Calculations on the P_{S} defect in ZnAl₂SeS₃ (space group Pnma) with the study of a defect (r2SCAN+rVV10, against HSE06's band edges, with one trapped carrier's self-interaction removed) yield a defect formation energy (DFE) with EF at the center of the band gap, under defect-favoring growth conditions of -0.15 eV.